Computed values

At the GGA-PBEsol level, Ba$_5$Sr$_2$Au$_2$ in P$\bar{3}$m1, No. 164 shows a bulk modulus of 12 GPa.

At the MS1 level, a neutral Al vacancy in TaPd5Al in P4/mmm (28-atom cell, from the pure elements) (remark: doubtful: it includes the strain energy of another functional's geometry) shows a formation energy of 2.90 eV.

According to r²SCAN+rVV10, an As$_{O}$ center in cubic SrTiO$_3$ in Pm$\bar{3}$m, No. 221 (site fraction 1/24) (remark: doubtful: the cell's symmetry or starting geometry may have kept it from a lower structure) has a substitution energy of 9.81 eV.

At the rVV10 level, AcFBrI in R3m, No. 160 (remark: without LO-TO splitting) shows a highest zone-center phonon frequency of 268 cm-1.

At the HISS level, a (11$\bar{2}$0) slab of TaVCrC$_2$ in R3m, No. 160 (film thickness 4.5 Å) shows a density of states within about 0.2 eV of the Fermi level of 0.297 states/eV per atom.

According to HSE, PrC3O6H3 in R3m has a computed gap between filled and empty levels of 5.099 eV and a largest spin moment on one atom of 1.934 μB.

At the DFT-LDA level, a neutral V$_{Mg}$ center (next to 4 S) in Mg$_2$Cd$_2$S$_3$Se in Cm, No. 8 (32-atom simulation cell, with respect to the elemental phases) (remark: doubtful: it includes the strain energy of another functional's geometry) shows a formation energy of 5.99 eV.

At the DD-RSH-CAM level, K$_2$MnCl$_4$Br$_2$ in I4/mmm, No. 139 shows a computed gap between filled and empty levels of 1.434 eV and a largest spin moment on one atom of 3.799 μB.

According to GGA-PBEsol, BaInVF$_6$ in P3m1, No. 156 has a computed gap between filled and empty levels of 0.084 eV.

According to r²SCAN+rVV10, a (110) slab of cubic LiI (film thickness 10.5 Å) has an electron affinity of 1.84 eV. In experiments on LiI (Fm-3m), the electron affinity is 1.4 eV.

According to HSE, a (11$\bar{2}$0) slab of VW$_2$CN$_2$ in P$\bar{6}$m2, No. 187 (film thickness 7.1 Å) (remark: doubtful: it includes the strain energy of another functional's geometry) has a surface energy of 3.44 J/m2.

At the HSE level, a (010) slab of Mg$_6$SSe$_5$ in C2/m, No. 12 (film thickness 5.7 Å) shows a computed smallest direct gap of 1.080 eV.

According to optB88-vdW, a neutral Pt-on-Ag antisite (next to 3 Ag and 9 Pt) in Pt2Ag in P3 (36-atom cell) has a density of states within about 0.4 eV of the Fermi level of 0.922 states/eV per atom.

At the vdW-DF2 level, a (100) slab of CdHg$_2$Zn$_2$Se$_5$ in Imm2, No. 44 (film thickness 4.2 Å) shows a computed band gap of 1.59 eV.

According to GGA-PBEsol, a Se$_{Cl}$ center in Cs$_2$TlTiCl$_6$ in R$\bar{3}$, No. 148 (site fraction 1/18) has a net spin moment of the cell of 2 μB and a largest spin moment on one atom of 0.767 μB.

According to GGA-PBEsol, Mn$_7$Fe$_9$ in Pm$\bar{3}$m, No. 221 has a density of states within about 0.4 eV of the Fermi level of 1.289 states/eV per atom, a spin polarisation near the Fermi level of 51.65 % and a largest spin moment on one atom of 2.154 μB.